{"formula": "Zn3 Zr1", "sg": "#194", "case": "W_Zr, sublattice concentration 1/6", "xc": "PET-MAD-S 1.6 (machine-learned potential)", "substitution energy E_sub [eV]": 2.64}
{"formula": "Cd2 Mg1 O6 Sn3", "sg": "#1", "case": "In_Cd (site 1 of 2), sublattice concentration 1/4", "xc": "PBEsol+D3(BJ)", "remark": "doubtful: it includes the strain energy of another functional's geometry", "substitution energy E_sub [eV]": 0.43}
{"formula": "rhombohedral potassium niobate", "sg": "#160", "case": "Eu_K, sublattice concentration 1/9", "xc": "MACE-MPA-0+D3(BJ) (machine-learned potential)", "substitution energy E_sub [eV]": -2.70}
{"formula": "As2 Ga3 In1 N2", "sg": "#160", "case": "P_N (next to 3 Ga and 1 In), sublattice concentration 1/8", "xc": "DFT-PBEsol", "remark": "doubtful", "substitution energy E_sub [eV]": -1.17}
{"formula": "Sc6MoAs2", "sg": "P-62m", "case": "Mn substituting for Sc (12-fold site), 1 in 18", "xc": "DFT-PBEsol", "substitution energy E_sub [eV]": 1.10}
{"formula": "Al4 Ba1 O7", "sg": "#15", "case": "Si_Al (site 2 of 2), sublattice concentration 1/8", "xc": "r2SCAN+D3(BJ)-ATM", "substitution energy E_sub [eV]": 3.38}
{"formula": "K2 Nb1 O6 Ta1", "sg": "#8", "case": "Zr_Nb, sublattice concentration 1/4", "xc": "DFT-PBEsol", "substitution energy E_sub [eV]": 0.39}
{"formula": "ordered ZnS0.75Se0.25", "sg": "Pmc21, No. 26", "case": "B-on-Zn substitution (site 2 of 4), 1 in 16", "xc": "DFT-HSE06", "remark": "doubtful: it includes the strain energy of another functional's geometry", "substitution energy E_sub [eV]": 4.11}
{"formula": "AgVO3", "sg": "P1", "case": "Zn substituting for Ag (site 2 of 4), 1 in 8", "xc": "vdW-DF-cx", "remark": "doubtful: it includes the strain energy of another functional's geometry", "substitution energy E_sub [eV]": -1.14}
{"formula": "H4 O4 P2 Zn1", "sg": "#51", "case": "S_O (2-fold site), sublattice concentration 1/16", "xc": "optPBE-vdW", "remark": "doubtful: it includes the strain energy of another functional's geometry", "substitution energy E_sub [eV]": 2.89}
{"formula": "Co2 Cu1 Ge2", "sg": "#13", "case": "Ni_Co (11-fold site), sublattice concentration 1/12", "xc": "MACE-MPA-0 (machine-learned potential)", "substitution energy E_sub [eV]": -0.22}
{"formula": "zinc metagermanate", "sg": "#62", "case": "Pd_Ge, sublattice concentration 1/8", "xc": "DFT-HSE06", "substitution energy E_sub [eV]": 4.36}
{"formula": "Mo2 S1 Se2 Te1", "sg": "#8", "case": "As_Te (site 2 of 2), sublattice concentration 1/4", "xc": "HSE06+D3(BJ)", "substitution energy E_sub [eV]": 0.83}
{"formula": "Cd1 S4 Zn3", "sg": "#115", "case": "Sb_Zn (site 1 of 2), sublattice concentration 1/12", "xc": "DFT-HSE06", "remark": "doubtful: it includes the strain energy of another functional's geometry", "substitution energy E_sub [eV]": 3.93}
{"formula": "Cd4Zn4S5Te3", "sg": "P3m1", "case": "Se substituting for S (site 5 of 5), 1 in 15", "xc": "DFT (LDA)", "remark": "doubtful: it includes the strain energy of another functional's geometry", "substitution energy E_sub [eV]": 0.16}
{"formula": "Ge2Sb4Se3Te5", "sg": "Cm", "case": "Bi substituting for Te (site 5 of 5), 1 in 15", "xc": "mBEEF", "remark": "doubtful: it includes the strain energy of another functional's geometry", "substitution energy E_sub [eV]": 0.52}
{"formula": "Sb2 Sn1 Te4", "sg": "#166", "case": "Bi_Sn, sublattice concentration 1/4", "xc": "optB86b-vdW", "substitution energy E_sub [eV]": 0.64}
{"formula": "Ca4 La1 Te8 Y3", "sg": "#166", "case": "Br_Te (next to 3 Ca, 1 La and 2 Y), sublattice concentration 1/16", "xc": "BEEF-vdW", "remark": "doubtful: it includes the strain energy of another functional's geometry", "substitution energy E_sub [eV]": 0.46}
{"formula": "4H-silver", "sg": "#194", "case": "Li_Ag (site 2 of 2), sublattice concentration 1/36", "xc": "DFT-HSE06", "substitution energy E_sub [eV]": -0.53}
{"formula": "Cu9 In2 Ti1", "sg": "#166", "case": "Ge_In, sublattice concentration 1/8", "xc": "DFT-PBEsol", "remark": "doubtful", "substitution energy E_sub [eV]": 0.38}
{"formula": "Ag4 Au5", "sg": "#139", "case": "Hg_Au (next to 4 Ag and 8 Au), sublattice concentration 1/15", "xc": "DFT-r2SCAN", "remark": "doubtful", "substitution energy E_sub [eV]": 0.30}
{"formula": "TaW3S2Se6", "sg": "Pm", "case": "Sb substituting for Se (site 5 of 6), 1 in 12", "xc": "PET-OMat-S (machine-learned potential)", "remark": "doubtful: it includes the strain energy of another functional's geometry", "substitution energy E_sub [eV]": 1.55}
{"formula": "Ga2 Pd9 Ta1", "sg": "#123", "case": "Hg_Ga, sublattice concentration 1/8", "xc": "DFT-PBEsol", "substitution energy E_sub [eV]": 1.37}
{"formula": "nickel trialuminide", "sg": "#47", "case": "Co_Ni, sublattice concentration 1/8", "xc": "BEEF-vdW", "remark": "doubtful: it includes the strain energy of another functional's geometry", "substitution energy E_sub [eV]": 0.13}
{"formula": "baddeleyite-type titanium dioxide", "case": "Te_Ti, sublattice concentration 1/16", "xc": "r2SCAN+rVV10", "substitution energy E_sub [eV]": 8.08}
{"formula": "Y2Cu4AlGe3", "sg": "C222", "case": "Sn substituting for Ge (5-fold site), 1 in 9", "xc": "PET-MAD-S 1.6 (machine-learned potential)", "substitution energy E_sub [eV]": 0.67}
{"formula": "S3 Sn2 Te1", "sg": "#6", "case": "Ge_Sn (site 2 of 4), sublattice concentration 1/8", "xc": "HSE06+D3(BJ)", "substitution energy E_sub [eV]": 1.02}
{"formula": "As1 In4 P3", "sg": "#25", "case": "S_As, sublattice concentration 1/4", "xc": "DFT-r2SCAN", "substitution energy E_sub [eV]": 0.30}
{"formula": "Cr1 O5 P1", "sg": "#9", "case": "W_Cr, sublattice concentration 1/4", "xc": "r2SCAN+rVV10", "remark": "doubtful: it includes the strain energy of another functional's geometry", "substitution energy E_sub [eV]": -2.25}
{"formula": "MoCu3Te4", "sg": "P-43m", "case": "Se substituting for Te, 1 in 16", "xc": "DFT-HSE06", "substitution energy E_sub [eV]": -0.39}
{"formula": "Al3 Ga2 In1 P6", "sg": "#1", "case": "Ge_Ga, sublattice concentration 1/6", "xc": "DFT-PBEsol", "substitution energy E_sub [eV]": 1.50}
{"formula": "CaAg2GaS4", "sg": "I-42m", "case": "Te substituting for S, 1 in 16", "xc": "r2SCAN+D3(BJ)", "remark": "doubtful: it includes the strain energy of another functional's geometry", "substitution energy E_sub [eV]": 0.98}